DFT results

* 4-atom indium cluster supported on hydroxylated α-Al2O3(0001) bearing 15.3 bridging OH per square nanometre, lowest-energy non-flat-lying structure: r2SCAN+rVV10 r_min(In-In) within the cluster 2.69 Å, shortest adsorbate–O(surface) distance 2.35 Å, sum of the Bader charges of the cluster atoms 0.15 e, Hirshfeld net spin population N↑ − N↓ of the cluster 0.0 μ_B, adhesion energy of the cluster to the support, without cluster relaxation energy (positive = attractive) 1.72 eV